Simulation summary

4H-carborundum, C_Si–P_Si center, on two quasi-cubic Si lattice sites, total spin moment 0 μB in the +1 charge state and 1 μB in the 0 charge state | DD-r2SCAN (remark: one charge is never the lowest (negative U); such values missed their lab check) | relaxation energy in charge state +1, from the equilibrium geometry of charge state 0 1.19 eV | Huang–Rhys factor in charge state +1, starting from the geometry of charge state 0 17 | ħΩ (charge +1, +1/0 configuration coordinate) 69 meV | ħΩ (charge 0, +1/0 configuration coordinate) 47 meV | 0 K emission peak width (FWHM) for capture of a VBM hole by the 0 charge state 0.39 eV
monoclinic HfO2 [P21/c], vacancy of O next to interstitial H, on the O site with 3 Hf neighbours at a mean 2.08 Å, net spin 0 μB at charge +1 and 1 μB at charge 0 | HSE06 (remark: one charge is never the lowest (negative U); from an extrapolated curve; such values missed their lab check) | relaxation energy in charge state 0, from the equilibrium geometry of charge state +1 0.76 eV | Huang–Rhys factor in charge state 0, starting from the geometry of charge state +1 20